Simulation summary

| Compound | System | Theory | Remark | ΔE per added molecule (2.74 → 4.11 molecules/nm², ΔE < 0 favorable) [eV] |
|---|---|---|---|---|
| alpha-phase Al2O3 with a clean exposed (1-102) plane | ordered monolayer of the thiol C6H6S (R-SH → RS* + H*, R = phenyl, H* on a surface anion) | rev-vdW-DF2 | not checked against measurements; a small difference, which magnifies errors | -1.1 |